Simulation summary

Calculations on BaIr2As2 (space group C2/c) with r2SCAN yield a DOS at the Fermi level of 0.30 per eV per atom.
Calculations on La3Mg3In8 (space group Immm) with r2SCAN yield a DOS at the Fermi level of 0.37 per eV per atom.
Calculations on LiAcPt2Ge2 (space group P-3m1) with r2SCAN yield a DOS at the Fermi level of 0.55 per eV per atom.
Calculations on Ni2RhIr2 (space group P-3m1) with r2SCAN yield a DOS at the Fermi level of 1.09 per eV per atom.
With r2SCAN, we obtain for Sr4Pt3Cu (space group Pmm2) a DOS at the Fermi level of 0.28 per eV per atom.
Calculations on Ti3NbRu4 (space group Pmmm) with r2SCAN yield a DOS at the Fermi level of 0.32 per eV per atom.
Calculations on In (space group P4132) with r2SCAN yield a DOS at the Fermi level of 0.40 per eV per atom.
With r2SCAN, we obtain for Sc2Ir12P7 (space group P-6) a DOS at the Fermi level of 0.46 per eV per atom.